orthorhombic Sr₃Ca₂Mg (Cmmm, no. 65) by r²SCAN → V/N 45.4 Å^3/atom
hexagonal Ba₂In₆Ga₃ (P-62m, no. 189) by r²SCAN → V/N 27.7 Å^3/atom
monoclinic Hg₃PaSe₂F₆ (C2/m, no. 12) by r2SCAN+rVV10 → V/N 19.3 Å^3/atom
monoclinic KTlAgBr₅ (C2/c, no. 15) by r2SCAN+rVV10 → V/N 33.8 Å^3/atom
tetragonal Fr₂SeBr₄ (I4/mmm, no. 139) by r2SCAN+rVV10 → V/N 43.2 Å^3/atom
rhombohedral Zr₂Zn₁₅Al₂ (R-3m, no. 166) by r²SCAN → V/N 14.9 Å^3/atom
monoclinic Ta₃Nb₂V (C2/m, no. 12) by r²SCAN → V/N 17.5 Å^3/atom
monoclinic Mg₂CrNb₂O₈ (C2/c, no. 15) by r2SCAN+U → V/N 11.2 Å^3/atom
tetragonal CaIr₄Si₃ (P4/mmm, no. 123) by r²SCAN → V/N 15.9 Å^3/atom
orthorhombic Y₃Au₄Sn₄ (Immm, no. 71) by r²SCAN → V/N 23.1 Å^3/atom
monoclinic VCl₂·2H₂O (C2/m, no. 12) by r2SCAN+U+rVV10 → V/N 12.2 Å^3/atom
rhombohedral Sc₃Ni₈Sn (R3m, no. 160) by r²SCAN → V/N 13.4 Å^3/atom
CuHfTiS4 (Imma) by r²SCAN → V/N 18.9 Å^3/atom
K2TlNbO4 (Fmm2) by r²SCAN → V/N 21.5 Å^3/atom
Pb3OSeS (P21/m) by r2SCAN+rVV10 → V/N 24.8 Å^3/atom
rhombohedral BiRe₃O₁₂ (R3c, no. 161) by r²SCAN → V/N 22.7 Å^3/atom
monoclinic CsMoO₂(NO₃)₃ (C2, no. 5) by r²SCAN → V/N 15.6 Å^3/atom
NaCa2OsO6 (P21/c) by r²SCAN → V/N 12.4 Å^3/atom
PdPt3Ge4 (Pm) by r²SCAN → V/N 16.4 Å^3/atom
orthorhombic V₂Mn₃Ga₃ (Immm, no. 71) by r²SCAN → V/N 14.1 Å^3/atom
tetragonal YBiO₂I₂ (P4mm, no. 99) by r2SCAN+rVV10 → V/N 24.0 Å^3/atom
rhombohedral YHBrCl (R3m, no. 160) by r2SCAN+rVV10 → V/N 20.8 Å^3/atom
FrHg5Cl11 (C2/m) by r2SCAN+rVV10 → V/N 28.1 Å^3/atom
monoclinic CeAg₂HgCl₈ (P2/m, no. 10) by r2SCAN+rVV10 → V/N 26.0 Å^3/atom